Simulation summary

| formula | case | functional | shortest adsorbate-surface Mo-Mo bond length [angstrom] | nearest-neighbour C_ads–Mo_surf distance [angstrom] | nearest-neighbour H_ads–Mo_surf distance [angstrom] | nearest-neighbour O_ads–Mo_surf distance [angstrom] | internal C-H bond length of the adsorbate [angstrom] | longest Mo–C bond in the adsorbed species [angstrom] |
|---|---|---|---|---|---|---|---|---|
| Mo(CH2CHCH2)Cp(CO)2 adsorbed on Mo(110) precovered with 4.6 NH per nm² | supercell area of 1.75 nm² | rev-vdW-DF2 | 2.64 | 2.08 | 2.10 | 2.13 | 1.15 | 2.63 |